crystal	case	functional	remark	result
amorphous InGaZnO4	O atom (bonded to 2 In and 1 Zn at 1.90 to 2.19 Å), defect-free, quenched sample 2	r²SCAN	such values missed their lab check; a learned potential made the glass	nuclear quadrupole coupling constant C_Q of ¹⁷O 3.83 MHz; EFG asymmetry parameter η 0.23
CH3CH(CH2)NC(CH3)NCH(CH3)CH3 adsorbed on the Al/Co termination of CoAl(110)	-	rev-vdW-DF2	this method missed its lab check	formation energy E_f with respect to gaseous CH4, NH3 and H2 5.14 eV
bare m-ZrO2(-111) surface	surface O atom (bonded to 2 Zr, and to Al of the adsorbate; 0.1 Å above the adsorbate-free surface's top heavy atom; one of 2 alike) beside reacted AlCl3 (split into AlCl2 (on O and Zr) and Cl (on Zr)), coverage 0.75 per nm²	r2SCAN on r2SCAN+rVV10 geometries	other products may be lower	Bader charge on O in the ground state -1.45 e; final-state partial charge on O from Bader analysis, including the charge of the core hole -0.86 e; range (max − min) of O 1s shifts over like atoms in the initial-state approximation 0.08 eV
amorphous Al2O3 surface with an OH density of 7.2 nm⁻²	bis(ethylbenzene)molybdenum adsorbed on a full inhibitor layer of aniline (bound by aniline + OH* → C6H6N* + H2O; 4.5 per nm²), less one molecule per cell,, 1.11 nm² cell	rev-vdW-DF2//r2SCAN+rVV10	not checked against measurements; one patch of a glass that a learned potential made; the slab has a lower form	adsorption energy of the intact molecule, negative when bound -0.78 eV
gaseous Ca(allyl)	name: (allyl)calcium	ωB97X-D3(BJ)	-	Hirshfeld charge of the calcium atom 0.36 e; net charge on the allyl group from Hirshfeld population analysis -0.37 e; Hirshfeld atomic spin population of calcium 0.94; Hirshfeld spin population on the allyl ligand 0.06
amorphous Si3N4 with surface densities of 4.3 NH2 and 4.3 NH per nm²	reaction [C5H9O2]* + MoO2Cl2 → Cl* + [C5H9O2]MoO2Cl at a full inhibitor layer of pivalic acid (bound by tBuCOOH + NH2* → C5H9O2* + NH3; 3.4 per nm²), less one molecule per cell,, 1.16 nm² cell, gas at 10 Pa	transition-state theory on optB88-vdW//r2SCAN+rVV10	not checked against measurements; from a constrained structure, not a true saddle; its edge-sharing tetrahedra may be unusually reactive; one patch of a glass that a learned potential made; the slab has a lower form; with estimated vibrations	decadic logarithm of the rate coefficient in s⁻¹ for reaction out of the adsorbed state at 400 °C 2.6
acac-release step BHOC(CH3)(CHC(CH3)(O))* ⟶ acac* + BH* at the Ru(0001) surface	acac: acetylacetonate	rev-vdW-DF2	-	TS B···O distance (bond cleavage) 2.04 angstrom; abs(ν_imag) at the TS, rigid slab 238 cm-1; Bader charge on the adsorbate in the transition state (net) -0.71 e; zero-point energy correction to the forward activation energy -0.08 eV
CH3CH(CH)O* on TiSi2(131) (C54 phase, Si/Ti termination, cell with a < b < c)	-	rev-vdW-DF2	-	d_min(C–Si), adsorbate C to surface Si 1.86 angstrom; d_min(C–Ti), adsorbate C to surface Ti 2.16 angstrom; d_min(H–Ti), adsorbate H to surface Ti 2.00 angstrom; d_min(O–Ti), adsorbate O to surface Ti 1.84 angstrom; maximum C-H bond length within the adsorbate 1.13 angstrom; r_max(C–C), adsorbate-internal bonds 1.54 angstrom
(110) face of silicon whose topmost atoms each carry a single hydrogen atom	Cl atom (in Cl2HMoO2; bonded to Mo; one of 2 alike) of reacted MoO2Cl2 (turned into Cl2HMoO2 (with H from the slab, on Si)), coverage 0.80 per nm²	HSE06 ΔSCF on r2SCAN+rVV10 geometries	not checked against measurements; other products may be lower; less sure, as electrons probably drifted into a level that the hole pulls down; a charge-transfer final state, so the main line may lie higher	E_B(Cl 2p3/2) − E_B(Cl 2p3/2, Cl bonded to Mo in MoO2Cl2 gas) -3.22 eV
amorphous 1:3:2 indium-gallium-zinc oxide	O atom (neighbours Ga at 1.84 Å (which has 4 O), In at 2.09 Å (5 O), In at 2.16 Å (6 O)), defect-free, quenched sample 3, 1 eV broadening, energy scale calibrated to ZnO's measured peak	r2SCAN with half a core hole	such values missed their lab check; a learned potential made the glass	leading-edge position of the O K-edge XAS at σ_abs = 0.25 Mb 531.69 eV; spectral centroid E_c of the oxygen K-edge absorption in the range 528 to 548 eV 538.93 eV; E_peak (O K-edge XAS, peak 1 of 3) 533.0 eV; O K-edge absorption peak energy (2nd of 3 peaks) 535.0 eV; energy of the 3rd of 3 absorption maxima at the oxygen K edge 539.2 eV
aqueous-phase [Fe(C2H3N3)(OH)(H2O)4]2+	octahedral, sextet, ligand bound by 1 ring N, protonated at ring N; ligand, in any protonation state: 1,2,4-triazole	ωB97M-V/SMD//B3LYP-D4 with no outer waters	-	q_IAO(Fe) 1.90 e; intrinsic atomic orbital charge on the 1,2,4-triazole ligand 0.17 e; intrinsic atomic orbital (IAO) charge of the hydroxo ligand -0.55 e; average net charge per water ligand from IAO population analysis 0.12 e; charge of the most positive hydrogen atom in the intrinsic atomic orbital basis 0.449 e; spin population ρ_s(Fe) 4.30
reaction Ni(Me-amd)2* + H* → Ni(Me-amd)* + HMe-amd* on Ni/Si-terminated NiSi(111)	HMe-amd: N,N'-dimethylacetamidine, Me-amd: N,N'-dimethylacetamidinate	harmonic transition-state theory on r2SCAN+rVV10//rev-vdW-DF2	the same calculation in rev-vdW-DF2 missed its lab check on barriers	log10 of the forward rate constant in site⁻¹ s⁻¹ at 200 °C and unit coverages -5.8; log10 of the forward rate constant in site⁻¹ s⁻¹ at 300 °C and unit coverages -2.3; log10 of the forward rate constant in site⁻¹ s⁻¹ at 400 °C and unit coverages 0.1; log₁₀(k_−1/s⁻¹), reverse step, per site with θ = 1 for each reacting adsorbate, T = 300 °C -9.7